Computed values

crystal  space group  method  result
C16H12Cl3FeN2O2  P-1  r²SCAN+rVV10  energy above the convex hull 280 meV per atom; energy of cohesion 5.07 eV per atom; crystallographic density Dx 1.80 g cm⁻³
CsRbThCl6  P-31c  r²SCAN+rVV10  me* (DOS) 29 mₑ; CB effective density of states at 300 K 4e+21 per cm³; energy difference between the first and second conduction bands 0.00 eV; effective mass of a hole (m*h) 8.4 mₑ; hole DOS mass mdh 10 mₑ; effective density of states in the valence band at 300 K 8.2e+20 per cm³